DFT results

Task: estimate the optB88-vdW//rev-vdW-DF2 result for the CH₃CO* fragmentation step giving CH₃* + CO* on an Rh(100) slab (remark: the same calculation in rev-vdW-DF2 missed its lab check).
Answer: intrinsic activation energy of the surface step, from the adsorbed reactant 1.09 eV

Q: What does rev-vdW-DF2 give for CF* decomposition to C* and F* over nitrogen-covered Ru(0001) (5.9 N adatoms per nm²) (1.02 nm² cell) (remark: this method missed its lab check on clean surfaces' barriers)?
A: The intrinsic activation energy of the surface step, from the adsorbed reactant is 1.55 eV, the E_a of the reverse step, with the products adsorbed apart as the reference is 1.08 eV and the coverage-induced shift of the transition-state energy from its clean-surface value, both relative to the gas phase is 1.10 eV.